DFT results

Task: estimate the r2SCAN result for scheelite-type zirconium orthosilicate.
Answer: largest principal effective mass of holes 7.85 m_e, energy separation to the next band at the valence band maximum 0.00 eV, closest approach in energy of the next band to the lowest conduction band in the vicinity of the CBM 0.00 eV and minimum splitting between the top two valence bands near the VBM 0.00 eV

Q: What does r2SCAN+rVV10 give for rubidium lead tribromide (RbPbBr$_3$) in Cmcm, orthorhombic?
A: The largest principal effective mass of holes is 1.08 m_e, the energy separation to the next band at the valence band maximum is 0.52 eV, the closest approach in energy of the next band to the lowest conduction band in the vicinity of the CBM is 0.00 eV and the minimum splitting between the top two valence bands near the VBM is 0.39 eV.

Task: estimate the r2SCAN+rVV10 result for NaSbSe2 in R-3m.
Answer: largest principal effective mass of holes 1.76 m_e, energy separation to the next band at the valence band maximum 1.24 eV, closest approach in energy of the next band to the lowest conduction band in the vicinity of the CBM 1.12 eV, minimum splitting between the top two valence bands near the VBM 1.02 eV and heaviest directional mass among electrons and holes 1.76 m_e

Task: estimate the r2SCAN+rVV10 result for KSbS$_2$ in C2/c, monoclinic.
Answer: largest principal effective mass of holes 1.97 m_e, energy separation to the next band at the valence band maximum 0.64 eV, closest approach in energy of the next band to the lowest conduction band in the vicinity of the CBM 0.00 eV, minimum splitting between the top two valence bands near the VBM 0.55 eV and heaviest directional mass among electrons and holes 4.87 m_e